DFT results

We ran DFT (r2SCAN) on Sc4Ru7SiAs5 (P4/nmm) and found that its shear modulus is 108 GPa and its Young's modulus is 272 GPa.

When CsNpO4 (P4/nmm) is calculated with DFT (r2SCAN), the net magnetic moment is 0.00 μB per atom.

We ran DFT (r2SCAN) on Ba2Mn3As4 (Amm2) and found that its density is 5.55 g/cm³, its energy above competing phases is 2 meV/atom and its cohesive energy is 3.79 eV/atom.

We ran DFT (r2SCAN) on KIrIn4 (P4/nbm) (non-spin-polarized) and found that its calculated band gap is 0.00 eV.

When Mg2Ni4In3 (R-3m) is calculated with DFT (r2SCAN), the calculated band gap is 0.00 eV.

When CoZr2S4 (Cm) is calculated with DFT (r2SCAN), the calculated band gap is 0.17 eV.

We ran r2SCANh on Li7N2Cl (R3m) and found that its net magnetic moment is 0.00 μB per atom.

We ran DFT (r2SCAN) on Zr2Pd3GaSb (R3m) and found that its volume is 18.8 Å³ per atom.

We ran r2SCAN+rVV10 on MgCr2O2Cl4 (P21/c) and found that its density is 3.05 g/cm³, its energy above competing phases is 27 meV/atom and its cohesive energy is 4.36 eV/atom.

When Ce3U2O10 (C2/m) is calculated with r2SCAN+U, the density is 8.58 g/cm³, the energy above competing phases is 10 meV/atom and the states at Fermi level is 0.60 per eV per atom.

We ran r2SCAN+rVV10 on PbTaO4 (C2/c) and found that its net magnetic moment is 0.00 μB per atom.

When HfCd (Pm-3m) is calculated with DFT (r2SCAN), the net magnetic moment is 0.00 μB per atom.

When Pa2O5 (R-3m) is calculated with hybrid DFT (HSE06), the calculated least direct gap is 3.02 eV.

We ran DFT (r2SCAN) on K2CuF5 (P4/mmm) and found that its density is 3.01 g/cm³, its energy above competing phases is -22 meV/atom and its cohesive energy is 3.69 eV/atom.

We ran DFT (r2SCAN) on Rh2PdSn (Fm-3m) and found that its largest atomic moment is 0.31 μB, its magnetisation is 0.13 T, its size of the spin polarisation at Fermi level is 67 % and its lead of parallel spins over the best other order is 9 meV per magnetic atom.

When CsNbCl3 (P63/mmc) is calculated with r2SCAN+rVV10, the largest atomic moment is 1.51 μB and the magnetisation is 0.00 T.

When Lu2RuC2 (Pnma) is calculated with DFT-PBE, the density of C p states at the Fermi level is 0.168 per eV per atom of any kind.

We ran r2SCAN+rVV10 on Cr2OF5 (Fdd2) and found that its density is 3.55 g/cm³, its energy above competing phases is 125 meV/atom and its cohesive energy is 4.62 eV/atom.

We ran DFT (r2SCAN) on SrCo2Ge2 (I4/mmm) and found that its density is 6.68 g/cm³ and its states at Fermi level is 0.33 per eV per atom.

We ran DFT (r2SCAN) on trirutile LiFe2F6 (P42/mnm) and found that its calculated band gap is 0.35 eV.

When MnGeTe2 (R-3m) is calculated with r2SCAN+rVV10, the formation energy is -0.25 eV per atom.

When MnRuAs (Pnma) is calculated with DFT (r2SCAN), the formation energy is -0.36 eV per atom.

When Co2PtZn2 (I4/mmm) is calculated with DFT (r2SCAN), the density is 11.57 g/cm³, the energy above competing phases is 73 meV/atom, the cohesive energy is 3.85 eV/atom and the states at Fermi level is 0.46 per eV per atom.

When KCuAlF6 (P4mm) (bands: pbesol) is calculated with constrained RPA (on PBEsol's bands without spin), the repulsion U in the frontier d bands by constrained RPA is 8.5 eV, the Hund's coupling J in the frontier d bands by constrained RPA is 0.60 eV, the ratio U/W of the frontier d bands by constrained RPA is 2.88 and the ratio of the cost of moving an electron between two ions to its orbitals' spread by hopping is 4.36.